{"compound": "gaseous Zr(NH2)4", "system": "name: tetraamidozirconium", "method": "ωB97M-V//ωB97X-D3(BJ)", "remark": "not checked against measurements", "vertical IE [eV]": 8.99, "adiabatic ionization energy (AIE) [eV]": 8.14}
{"compound": "gaseous Co(CO)3(NO)", "system": "name: tricarbonyl(nitrosyl)cobalt", "method": "PBE0-D3(BJ)//ωB97X-D3(BJ)", "vertical IE [eV]": 8.47}
{"compound": "gaseous HfHF2", "system": "name: difluorohydridohafnium", "method": "r2SCAN-D4//ωB97X-D3(BJ)", "remark": "not checked against measurements", "vertical IE [eV]": 8.30, "adiabatic ionization energy (AIE) [eV]": 7.72, "electron affinity (vertical) [eV]": 0.74, "EA_adiab [eV]": 0.73, "vertical detachment energy of the anion [eV]": 0.82}
{"compound": "gaseous YCl2(NHMe)", "system": "name: dichloro(methylamido)yttrium", "method": "B2GP-PLYP-D3(BJ)//ωB97X-D3(BJ)", "remark": "not checked against measurements", "vertical IE [eV]": 9.09, "adiabatic ionization energy (AIE) [eV]": 8.35, "electron affinity (vertical) [eV]": 0.83, "EA_adiab [eV]": 0.99, "vertical detachment energy of the anion [eV]": 1.17}
{"compound": "gaseous PtCl2", "system": "name: platinum dichloride", "method": "PBE0-D3(BJ)//ωB97X-D3(BJ)", "remark": "not checked against measurements", "vertical IE [eV]": 10.42, "adiabatic ionization energy (AIE) [eV]": 10.39, "electron affinity (vertical) [eV]": 3.30, "EA_adiab [eV]": 3.41, "vertical detachment energy of the anion [eV]": 3.58}
{"compound": "gaseous Co(CO)2(NO)(NH3)", "system": "name: amminedicarbonyl(nitrosyl)cobalt", "method": "B2GP-PLYP-D3(BJ)//ωB97X-D3(BJ)", "remark": "not checked against measurements; an electronic state is unsure", "vertical IE [eV]": 7.95}
{"compound": "gaseous HC3N", "system": "name: cyanoacetylene", "method": "B2GP-PLYP-D3(BJ)//ωB97X-D3(BJ)", "vertical IE [eV]": 11.78, "adiabatic ionization energy (AIE) [eV]": 11.58, "EA_adiab [eV]": 0.09}
{"compound": "gaseous Rh(SiH3)", "system": "name: (silyl)rhodium", "method": "B2GP-PLYP-D3(BJ)//ωB97X-D3(BJ)", "remark": "not checked against measurements; spin-contaminated", "vertical IE [eV]": 8.41, "electron affinity (vertical) [eV]": 1.06, "EA_adiab [eV]": 1.31, "vertical detachment energy of the anion [eV]": 1.41}
{"compound": "gaseous Si(NH2)(NMe2)2", "system": "name: amidobis(dimethylamido)silicon", "method": "ωB97M-V//ωB97X-D3(BJ)", "remark": "not checked against measurements", "vertical IE [eV]": 6.16, "adiabatic ionization energy (AIE) [eV]": 4.89, "electron affinity (vertical) [eV]": 0.12, "EA_adiab [eV]": 1.07, "vertical detachment energy of the anion [eV]": 1.76}
{"compound": "gaseous RuCl(CO)", "system": "name: carbonylchlororuthenium", "method": "r2SCAN-D4//ωB97X-D3(BJ)", "remark": "not checked against measurements; a ground state's spin is unsure", "vertical IE [eV]": 9.29, "adiabatic ionization energy (AIE) [eV]": 8.51, "electron affinity (vertical) [eV]": 2.35, "EA_adiab [eV]": 2.58}
{"compound": "gaseous NbI", "system": "name: niobium monoiodide", "method": "B2GP-PLYP-D3(BJ)//ωB97X-D3(BJ)", "remark": "not checked against measurements", "vertical IE [eV]": 6.98, "adiabatic ionization energy (AIE) [eV]": 6.93}
{"compound": "gaseous Ir(OH)2", "system": "name: dihydroxoiridium", "method": "B2GP-PLYP-D3(BJ)//ωB97X-D3(BJ)", "remark": "not checked against measurements; a ground state's spin is unsure; spin-contaminated", "vertical IE [eV]": 9.03}
{"compound": "gaseous GeMe3(iPr)", "system": "name: isopropyltrimethylgermane", "method": "ωB97M-V//ωB97X-D3(BJ)", "remark": "not checked against measurements", "vertical IE [eV]": 9.24, "adiabatic ionization energy (AIE) [eV]": 8.18}
{"compound": "gaseous PbI4", "system": "name: lead tetraiodide", "method": "PBE0-D3(BJ)//ωB97X-D3(BJ)", "remark": "not checked against measurements", "vertical IE [eV]": 9.22, "adiabatic ionization energy (AIE) [eV]": 8.90, "EA_adiab [eV]": 3.68}
{"compound": "gaseous SbHCl", "system": "name: chlorohydridoantimony", "method": "PBE0-D3(BJ)//ωB97X-D3(BJ)", "remark": "not checked against measurements", "vertical IE [eV]": 8.56, "adiabatic ionization energy (AIE) [eV]": 8.51, "electron affinity (vertical) [eV]": 1.45, "EA_adiab [eV]": 1.58, "vertical detachment energy of the anion [eV]": 1.65}
{"compound": "gaseous RhO(OH)", "system": "name: hydroxooxorhodium", "method": "r2SCAN-D4//ωB97X-D3(BJ)", "remark": "not checked against measurements", "vertical IE [eV]": 9.32, "adiabatic ionization energy (AIE) [eV]": 9.26, "electron affinity (vertical) [eV]": 1.89, "EA_adiab [eV]": 2.07}
{"compound": "gaseous TeCl(SH)", "system": "name: chloro(sulfanyl)tellurium", "method": "B2GP-PLYP-D3(BJ)//ωB97X-D3(BJ)", "remark": "not checked against measurements", "vertical IE [eV]": 8.74, "adiabatic ionization energy (AIE) [eV]": 8.53, "electron affinity (vertical) [eV]": 0.53, "EA_adiab [eV]": 2.01, "vertical detachment energy of the anion [eV]": 3.40}
{"compound": "gaseous TaF5(SMe2)", "system": "name: (dimethyl sulfide)pentafluorotantalum", "method": "ωB97M-V//ωB97X-D3(BJ)", "remark": "not checked against measurements", "vertical IE [eV]": 10.61, "first adiabatic ionization energy (cation fragmented but still loosely held together) [eV]": 9.23, "EA_adiab [eV]": 0.74, "vertical detachment energy of the anion [eV]": 1.48}
{"compound": "gaseous CoO(OH)", "system": "name: hydroxooxocobalt", "method": "ωB97M-V//ωB97X-D3(BJ)", "remark": "not checked against measurements; the double hybrid and the other functionals disagree; spin-contaminated", "vertical IE [eV]": 10.70}
{"compound": "gaseous WO2(NH2)2", "system": "name: diamidodioxotungsten", "method": "r2SCAN-D4//ωB97X-D3(BJ)", "remark": "not checked against measurements", "vertical IE [eV]": 9.57, "adiabatic ionization energy (AIE) [eV]": 9.60, "EA_adiab [eV]": 0.50, "vertical detachment energy of the anion [eV]": 1.92}
{"compound": "gaseous AsOCl2", "system": "name: dichlorooxoarsenic", "method": "PBE0-D3(BJ)//ωB97X-D3(BJ)", "remark": "not checked against measurements", "vertical IE [eV]": 10.65, "adiabatic ionization energy (AIE) [eV]": 9.66, "electron affinity (vertical) [eV]": 3.50, "EA_adiab [eV]": 4.09, "vertical detachment energy of the anion [eV]": 4.47}
{"compound": "gaseous SiH3(hfac)", "system": "name: (hexafluoroacetylacetonato)silane", "method": "r2SCAN-D4//ωB97X-D3(BJ)", "remark": "not checked against measurements", "vertical IE [eV]": 10.08, "first adiabatic ionization energy (cation fragmented but still loosely held together) [eV]": 9.06, "electron affinity (vertical) [eV]": 1.27, "EA_adiab [eV]": 2.24, "vertical detachment energy of the anion [eV]": 2.78}
{"compound": "gaseous Se(CF3)Cl", "system": "name: chloro(trifluoromethyl)selenium", "method": "B2GP-PLYP-D3(BJ)//ωB97X-D3(BJ)", "remark": "not checked against measurements", "vertical IE [eV]": 9.84, "adiabatic ionization energy (AIE) [eV]": 9.61, "electron affinity (vertical) [eV]": 0.63, "EA_adiab [eV]": 2.09, "vertical detachment energy of the anion [eV]": 3.44}
{"compound": "gaseous WF6(NHMe2)", "system": "name: (dimethylamine)hexafluorotungsten", "method": "ωB97M-V//ωB97X-D3(BJ)", "remark": "not checked against measurements", "vertical IE [eV]": 11.81, "first adiabatic ionization energy (cation fragmented but still loosely held together) [eV]": 8.59, "electron affinity (vertical) [eV]": 1.73, "AEA (anion consists of loosely bound fragments) [eV]": 2.79, "vertical detachment energy of the anion (weakly bound fragments) [eV]": 3.99}
{"compound": "gaseous H2NO", "system": "name: aminoxyl radical", "method": "ωB97M-V//ωB97X-D3(BJ)", "remark": "not checked against measurements", "vertical IE [eV]": 9.63, "adiabatic ionization energy (AIE) [eV]": 9.19, "EA_adiab [eV]": 0.08, "vertical detachment energy of the anion [eV]": 0.66}
{"compound": "gaseous CF3COMe", "system": "name: 1,1,1-trifluoroacetone", "method": "B2GP-PLYP-D3(BJ)//ωB97X-D3(BJ)", "vertical IE [eV]": 11.00, "adiabatic ionization energy (AIE) [eV]": 10.49, "EA_adiab [eV]": 0.15}
{"compound": "gaseous Fe(CO)4", "system": "name: tetracarbonyliron", "method": "PBE0-D3(BJ)//ωB97X-D3(BJ)", "remark": "not checked against measurements; a ground state's spin is unsure", "vertical IE [eV]": 8.25, "EA_adiab [eV]": 2.18}
{"compound": "gaseous SnH2Et2", "system": "name: diethyldihydridotin", "method": "PBE0-D3(BJ)//ωB97X-D3(BJ)", "remark": "not checked against measurements", "vertical IE [eV]": 9.17, "adiabatic ionization energy (AIE) [eV]": 8.37}
{"compound": "gaseous Zr(O)H2", "system": "name: dihydridooxozirconium", "method": "r2SCAN-D4//ωB97X-D3(BJ)", "remark": "not checked against measurements", "vertical IE [eV]": 9.86, "IE_ad (rearranged cation structure) [eV]": 7.43, "electron affinity (vertical) [eV]": 1.31, "EA_adiab [eV]": 1.44, "vertical detachment energy of the anion [eV]": 1.51}
{"compound": "gaseous Nb(SH)2", "system": "name: bis(sulfanyl)niobium", "method": "r2SCAN-D4//ωB97X-D3(BJ)", "remark": "not checked against measurements", "vertical IE [eV]": 7.69, "adiabatic ionization energy (AIE) [eV]": 7.22, "electron affinity (vertical) [eV]": 0.92}
{"compound": "gaseous PdI", "system": "name: palladium monoiodide", "method": "r2SCAN-D4//ωB97X-D3(BJ)", "remark": "not checked against measurements; includes a large, rough spin-orbit shift", "vertical IE [eV]": 8.62, "EA_adiab [eV]": 2.20}
{"compound": "gaseous Mo(CO)5(PF3)", "system": "name: pentacarbonyl(trifluorophosphine)molybdenum", "method": "ωB97M-V//ωB97X-D3(BJ)", "remark": "not checked against measurements; far from the other functionals", "vertical IE [eV]": 8.47, "adiabatic ionization energy (AIE) [eV]": 8.05}